Compound; System; Theory; Result
Si(100)-(2×1), with one H on each dimer atom; "etch step (*Si)2(*SiH)CH + HCl(g) → (*Si)2CH2 + *SiHCl (HCl breaking the C-Si dimer bond; C in place of the reacting Si atom), 1.18 nm² cell"; r²SCAN+rVV10; "ZPE correction to Ea (adsorbed state → TS) -0.07 eV; ΔE_ZPE of the transition state vs. separated reactants -0.04 eV; zero-point energy correction to the adsorption energy prior to reaction 0.03 eV; ZPE correction to the reaction energy (separated reactants → product) 0.14 eV"
OH-terminated α-cristobalite SiO2(101) (4.9 single silanols/nm²); etch step (*O)3Si(OH) + COF2(g) → (*O)3SiF + COF(OH)(g) (COF2 replacing OH), 1.63 nm² supercell; r²SCAN+rVV10; "ΔZPE of activation from the adsorbed state -0.01 eV; ZPVE correction to the saddle-point energy relative to isolated reactants 0.02 eV; ZPE correction to the adsorption energy before reaction 0.03 eV; ZPE(separated products) − ZPE(separated reactants) 0.04 eV"